First-principles data

compound & symmetry & functional & heat of formation [eV atom⁻¹] \\
\hline
Pt2AlSi & P21/m & MACE-MPA-0 (machine-learned potential) & -0.86 \\